Calculated properties

* YBiIn$_{2}$O$_{6}$ in #187: r2SCAN meta-GGA electron band mass 0.50 mₑ
* ordered CdPbSSe$_{0.5}$Te$_{0.5}$ in #38: DFT-LDA electron band mass 0.36 mₑ
* GeH$_{3}$Cl in #36, pressurized to 3 GPa: HSE06+D3 electron band mass 0.49 mₑ
* C$_{8}$H$_{8}$N$_{2}$O$_{2}$ in #15, pressurized to 4.5 GPa: BLYP+D3(BJ) electron band mass 1.51 mₑ
* HfGeN$_{2}$O in #9, -0.5% isotropic strain within the (001) plane: DFT (PBEsol) electron band mass 0.63 mₑ
* C$_{8}$H$_{32}$N$_{4}$O$_{16}$P$_{4}$ in #82, pressurized to 1 GPa: r2SCAN+D3(BJ) electron band mass 1.08 mₑ
* CdZnGeSe$_{4}$ in #82, -4.5% isotropic strain within the (001) plane: TPSS electron band mass 0.14 mₑ
* ordered Rb$_{0.75}$K$_{0.25}$InSbH in #160: HSE06 hybrid DFT electron band mass 0.09 mₑ
* BeGa$_{2}$Te$_{4}$ in #82, +2% biaxial strain in (001), no Poisson relaxation: HSE06 hybrid DFT (remark: doubtful) electron band mass 0.44 mₑ
* Kr in P63/mmc, at 2 GPa: r2SCAN+rVV10 electron band mass 0.39 mₑ [lab value: Kr (solid, Fm-3m) at ambient pressure: electron mass = 0.5 m_e (from Wannier series of methyl iodide impurity, impurity absorption spectra)]
* C$_{3}$H$_{12}$AlN in #160, +1.2% isotropic strain within the (11$\bar{2}$0) plane: r2SCAN+D3(BJ) electron band mass 1.60 mₑ
* CdHfSiO5 in C2/c: DFT (PBEsol) electron band mass 0.41 mₑ
* Ag$_{2}$HgSiSTe$_{3}$ in #8: r2SCAN meta-GGA electron band mass 0.14 mₑ
* X2-Y2SiO5 in C2/c, +1.5% biaxial strain in the (010) plane, other dimensions held: r2SCAN meta-GGA electron band mass 0.58 mₑ
* HfS$_{3}$ in #11, +3% [100] uniaxial strain, lateral dimensions fixed: rev-vdW-DF2 electron band mass 0.63 mₑ
* LaYAl2O6 in R32: DFT (PBEsol) electron band mass 1.26 mₑ